Q: What does r²SCAN give for W₂AlC (P6₃/mmc, hexagonal)?
A: The bulk modulus is 219 GPa.

Q: What does MACE-MPA-0 (machine-learned potential) give for CsTmS₂ (P6₃/mmc, hexagonal)?
A: The bulk modulus is 45 GPa.

Q: What does r²SCAN give for Rh₂Cu₇ (P3̄1m, trigonal)?
A: The bulk modulus is 187 GPa.

Task: estimate the rigid-ion Morse (force field) result for magnesium metasilicate perovskite.
Answer: bulk modulus 241 GPa
Experiment gives MgSiO3 (Pnma) a bulk modulus of 264 GPa (perovskite, 298 K, adiabatic, Brillouin scattering).

Q: What does PET-OMat-S (machine-learned potential) give for Sc2MnTiO6 (R3)?
A: The bulk modulus is 157 GPa.

Q: What does GGA-PBEsol give for ZrPd₃ (Pm3̄m, cubic) (on the lattice of YPd3) (remark: doubtful: differences from other cells or methods may come from unequal k-meshes, smearings or other settings)?
A: The bulk modulus is 141 GPa.

Task: estimate the PET-OMat-S (machine-learned potential) result for Cr₂NiPt₅ (I4/mmm, tetragonal).
Answer: bulk modulus 191 GPa

Task: estimate the r²SCAN result for Y₂PbC (P6₃/mmc, hexagonal) (on the lattice of Y2SnC).
Answer: bulk modulus 88 GPa

Task: estimate the PET-OMat-S (machine-learned potential) result for Rh₂CoPb (I4/mmm, tetragonal).
Answer: bulk modulus 153 GPa

Task: estimate the DFT-LDA result for Sc₃Sn (Pm3̄m, cubic).
Answer: bulk modulus 77 GPa

Q: What does PET-OMat-S (machine-learned potential) give for Co₂PtAl₄ (R3̄m, rhombohedral) (R-3m order with 50% unlike pairs)?
A: The bulk modulus is 151 GPa.

Q: What does PET-OMat-S (machine-learned potential) give for Ti2MnRh2AuGa2 (P-4m2)?
A: The bulk modulus is 171 GPa.

Task: estimate the PET-OMat-S (machine-learned potential) result for Sc4CoCu2Ga (R-3m).
Answer: bulk modulus 91 GPa

Task: estimate the PET-OMAD-S+D3(BJ) (machine-learned potential) result for InGa₆P₃As₄ (R3m, rhombohedral).
Answer: bulk modulus 74 GPa

Task: estimate the r²SCAN result for ordered CaSi₀.₂₅Ge₀.₇₅ (Cm, monoclinic) (on the lattice of Sr4SiGe3).
Answer: bulk modulus 24 GPa

Q: What does GGA-PBEsol give for NbRu₅RhAl₅ (I4̄m2, tetragonal)?
A: The bulk modulus is 227 GPa.